Simulation summary

Calculations on an isolated neutral Cl–Mo atom pair (spin treatment: unrestricted, state: lowest found) with scalar-relativistic r²SCAN yield a total spin squared ⟨S²⟩ at an interatomic distance of 1.2 Å of 0.75, a total spin squared ⟨S²⟩ at an interatomic distance of 1.3 Å of 0.75, a total spin squared ⟨S²⟩ at an interatomic distance of 1.4 Å of 8.76, a total spin squared ⟨S²⟩ at an interatomic distance of 1.5 Å of 8.76, a total spin squared ⟨S²⟩ at an interatomic distance of 1.6 Å of 8.76 and a total spin squared ⟨S²⟩ at an interatomic distance of 1.8 Å of 8.76.
Calculations on an isolated neutral Al–Sb atom pair (spin treatment: unrestricted, state: lowest found) with scalar-relativistic r²SCAN (remark: the basis may hold a barely bound electron too tightly) yield a total spin squared ⟨S²⟩ at an interatomic distance of 0.4 Å of 2.01.
Calculations on an isolated neutral H–V atom pair (spin treatment: unrestricted, state: lowest found) with scalar-relativistic r²SCAN yield a total spin squared ⟨S²⟩ at an interatomic distance of 0.05 Å of 12, a total spin squared ⟨S²⟩ at an interatomic distance of 0.07 Å of 12, a total spin squared ⟨S²⟩ at an interatomic distance of 0.1 Å of 12, a total spin squared ⟨S²⟩ at an interatomic distance of 0.125 Å of 12, a total spin squared ⟨S²⟩ at an interatomic distance of 0.15 Å of 12 and a total spin squared ⟨S²⟩ at an interatomic distance of 0.2 Å of 6.00.
Calculations on an isolated neutral He–Ir atom pair (spin treatment: unrestricted, state: lowest found) with scalar-relativistic r²SCAN yield a total spin squared ⟨S²⟩ at an interatomic distance of 0.8 Å of 0.75, a total spin squared ⟨S²⟩ at an interatomic distance of 0.9 Å of 0.75, a total spin squared ⟨S²⟩ at an interatomic distance of 1 Å of 0.76, a total spin squared ⟨S²⟩ at an interatomic distance of 1.1 Å of 0.76, a total spin squared ⟨S²⟩ at an interatomic distance of 1.2 Å of 0.76 and a total spin squared ⟨S²⟩ at an interatomic distance of 1.3 Å of 0.77.
With scalar-relativistic r²SCAN, we obtain for an isolated neutral Mg–Xe atom pair (spin treatment: unrestricted, state: lowest found) a total spin squared ⟨S²⟩ at an interatomic distance of 1.1 Å of 0.00, a total spin squared ⟨S²⟩ at an interatomic distance of 1.2 Å of 0.00, a total spin squared ⟨S²⟩ at an interatomic distance of 1.3 Å of 0.00, a total spin squared ⟨S²⟩ at an interatomic distance of 1.4 Å of 0.00, a total spin squared ⟨S²⟩ at an interatomic distance of 1.5 Å of 0.00 and a total spin squared ⟨S²⟩ at an interatomic distance of 1.6 Å of 0.00.
With scalar-relativistic r²SCAN, we obtain for an isolated neutral B–Ar atom pair (spin treatment: unrestricted, state: lowest found) a total spin squared ⟨S²⟩ at an interatomic distance of 1.3 Å of 0.76, a total spin squared ⟨S²⟩ at an interatomic distance of 1.4 Å of 0.76, a total spin squared ⟨S²⟩ at an interatomic distance of 1.5 Å of 0.76, a total spin squared ⟨S²⟩ at an interatomic distance of 1.6 Å of 0.76, a total spin squared ⟨S²⟩ at an interatomic distance of 1.8 Å of 0.76 and a total spin squared ⟨S²⟩ at an interatomic distance of 2 Å of 0.76.
Calculations on an isolated neutral He–In atom pair (spin treatment: unrestricted, state: lowest found) with scalar-relativistic r²SCAN yield a total spin squared ⟨S²⟩ at an interatomic distance of 2.2 Å of 0.76, a total spin squared ⟨S²⟩ at an interatomic distance of 2.4 Å of 0.76, a total spin squared ⟨S²⟩ at an interatomic distance of 2.6 Å of 0.76 and a total spin squared ⟨S²⟩ at an interatomic distance of 2.8 Å of 0.76.
Calculations on an isolated neutral Ar–Cr atom pair (spin treatment: unrestricted, state: lowest found) with scalar-relativistic r²SCAN yield a total spin squared ⟨S²⟩ at an interatomic distance of 0.5 Å of 0.00, a total spin squared ⟨S²⟩ at an interatomic distance of 0.6 Å of 0.00, a total spin squared ⟨S²⟩ at an interatomic distance of 0.7 Å of 2.01, a total spin squared ⟨S²⟩ at an interatomic distance of 0.8 Å of 2.01, a total spin squared ⟨S²⟩ at an interatomic distance of 0.9 Å of 2.01 and a total spin squared ⟨S²⟩ at an interatomic distance of 1 Å of 6.00.